Calculated properties

Q: What does r2SCAN+rVV10 give for K2NiSe4Ti (space group #15)?
A: The average Bader volume of K is 22.9 Å^3, the average Bader volume of Ni is 14.2 Å^3, the average Bader volume of Ti is 10.7 Å^3 and the average Bader volume of Se is 38.8 Å^3.

Task: estimate the HSE06 result for Ca2GeN4Sn (space group #31).
Answer: calculated smallest direct band-gap energy Eg,dir 2.15 eV, calculated E_gap with SO coupling 2.10 eV and calculated direct gap Eg,dir with spin-orbit coupling included 2.15 eV

Task: estimate the r2SCAN result for BaO8P2Te (space group #12).
Answer: shear modulus μ 29.8 GPa, E-modulus 75.9 GPa, Poisson's ratio (μ) 0.27, theoretical density 4.21 g/cm³, bulk modulus of elasticity 47.1 GPa and universal elastic anisotropy index 1.6

Q: What does r2SCAN give for Ga6RhY (space group #123)?
A: The Y 4d PDOS per atom integrated over occupied states is 2.0, the EF-referenced center of mass of the occupied Y 4d partial DOS is -2.69 eV, the Rh 4d PDOS per atom integrated over occupied states is 8.4, the EF-referenced center of mass of the occupied Rh 4d partial DOS is -2.90 eV, the Ga 4s PDOS per atom integrated over occupied states is 1.0 and the EF-referenced center of mass of the occupied Ga 4s partial DOS is -7.08 eV.

Task: estimate the r2SCAN result for calcium metaniobate (space group #12).
Answer: electron effective mass along b 0.63 m_0, electron eff. mass (3° off the (100) normal) 1.9 m_0 and me* (3° from [001]) 6.4 m_0

Q: What does r2SCAN give for RhRuSi2Sr2 (space group #115)?
A: The spectral extent of optical hyperbolicity is 0.00 eV and the absorptive part ε2 of the interband dielectric function averaged from 800 to 2500 nm is 18.

Task: estimate the r2SCAN result for Ag3Ga3Mg (space group #148).
Answer: shortest Ag–Ga bond length 2.56 Å and shortest Mg–Ag bond length 2.74 Å

Task: estimate the r2SCAN+rVV10 result for chalcopyrite LISe.
Answer: slope of Eg versus pressure 58.5 meV/GPa, calculated volumetric deformation potential of the energy gap -2.09 eV, calculated volume deformation potential of the minimum direct band gap -2.09 eV and bulk modulus of elasticity 35.7 GPa

Task: estimate the r2SCAN+rVV10 result for LiRb2Te4U (space group #10).
Answer: ⟨q_Bader⟩(Rb) 0.77 e, ⟨q_Bader⟩(Li) 0.91 e, ⟨q_Bader⟩(U) 1.78 e and ⟨q_Bader⟩(Te) -1.06 e

Q: What does r2SCAN give for BaMo2O11Se2 (space group #36)?
A: The mh* along c is 3.7 m_0, the hole effective mass along the b axis is 8.5 m_0 and the hole effective mass along [100] is 22 m_0.

Q: What does r2SCAN+U give for Ca2InMoO6 (space group #12)?
A: The shortest Mo–O bond length is 1.91 Å, the shortest In–O bond length is 2.11 Å and the shortest Ca–O bond length is 2.35 Å.

Q: What does r2SCAN+rVV10 give for C7H3N2NaO6 (space group P3121)?
A: The magnitude of the N quadrupole coupling constant is 1.23 MHz and the highest N NQR frequency is 0.943 MHz.